First-principles data

ScNbO₄ in No. 115, at 3 GPa by PBEsol => change in volume -1.581 %